diamond cubic Si in Fd-3m, Ga on Si's site next to interstitial Fe, charge +1, spin 2, about Cs symmetry, nucleus: Si with 4 Si at 2.36 to 2.42 Å and 1 Fe at 2.72 Å, 2.72 Å from the atom with the most spin | HSE (remark: the isotropic part lacks core polarization) | Fermi-contact hyperfine coupling a for silicon-29 -6.12 MHz | anisotropic HF interaction constant b for ²⁹Si (defined by A∥ = a + 2b) -1.40 MHz
beta-Si3N4 in P63/m, As on Si's site, charge 0, spin 1/2, about Cs symmetry, nucleus: Si with 4 N at 1.73 Å, 3.13 Å from the atom with the most spin | DD-PBE0 on HSE06 geometries (remark: this charge is never the stable one; the isotropic part lacks core polarization) | Fermi-contact hyperfine coupling a for silicon-29 -17.6 MHz | anisotropic HF interaction constant b for ²⁹Si (defined by A∥ = a + 2b) -1.51 MHz
zinc-blende SiGe, interstitial H next to a vacant Si site, an ordered alloy, charge 0, spin 1/2, about Cs symmetry, nucleus: Si with 4 Ge at 2.40 Å, 6.05 Å from the atom with the most spin | PBEsol on HSE06 geometries (remark: the isotropic part lacks core polarization) | Fermi-contact hyperfine coupling a for silicon-29 -12.9 MHz | anisotropic HF interaction constant b for ²⁹Si (defined by A∥ = a + 2b) -1.79 MHz
4H-carborundum, vacant Si site next to F at the C position, 4H polytype, charge +1, spin 1, on the hexagonal site of Si and the quasi-cubic site of C, about Cs symmetry, nucleus: Si with 4 C at 1.83 to 1.90 Å, 1.83 Å from the atom with the most spin, mean of 2 alike, the higher in isotropic coupling's size of 2 such | r2SCAN on HSE06 geometries (remark: the isotropic part lacks core polarization) | Fermi-contact hyperfine coupling a for silicon-29 10.9 MHz | anisotropic HF interaction constant b for ²⁹Si (defined by A∥ = a + 2b) -0.45 MHz
alpha-quartz SiO2 in P3221, C on O's site next to Sn on Si's site, charge -1, spin 1/2, about C1 symmetry, nucleus: Si with 3 O at 1.62 to 1.65 Å and 1 C at 1.78 Å, 1.78 Å from the atom with the most spin | HSE (remark: the isotropic part lacks core polarization) | Fermi-contact hyperfine coupling a for silicon-29 41.3 MHz | anisotropic HF interaction constant b for ²⁹Si (defined by A∥ = a + 2b) -2.69 MHz